First-principles data

amorphous SiO₂/largely crystalline HfO₂ with an oxide layer whose cations are 75% Sr and 25% Zr; r2SCAN (remark: a learned potential made the glass); shift in threshold voltage -1.057 V; increase in stack thickness 2.513 Å; formation energy per cation from the crystalline oxide -0.804 eV